Calculated properties

H-passivated Si(111) (one H per top-layer Si), one impact of a neutral 25 eV Ar atom, incident along the surface normal, aim point 0.1 Å from the topmost Si, trajectory 0.10 Å from H (1.5 Å above the top) and 0.10 Å from a top Si, T = 0 K, depth measured down from the topmost host atom (negative above)
functional: r2SCAN molecular dynamics
remark: one trajectory, not a mean
nearest-neighbor distance of the projectile at t = 1.2 fs: 2.97 angstrom
nearest-neighbor distance of the projectile at t = 7.1 fs: 2.34 angstrom
nearest-neighbor distance of the projectile at t = 13 fs: 1.77 angstrom
nearest-neighbor distance of the projectile at t = 19 fs: 1.36 angstrom
nearest-neighbor distance of the projectile at t = 22.3 fs: 1.27 angstrom
nearest-neighbor distance of the projectile at t = 26.4 fs: 1.89 angstrom